Calculated properties

Q: What does r²SCAN give for RhCu [I41/amd]?
A: The average volume per atom is 13 Å^3/atom.